Computed values

r2SCAN gives B on the Ga site next to antisite As on the Ga sublattice (B_{Ga}–As_{Ga}) in zincblende GaAs (q = +1, point group Cs) an average B–As bond length (4 bonds of the defect B, 64-site supercell, single k-point) of 2.160 angstrom and a net spin magnetic moment of 1 Bohr magnetons.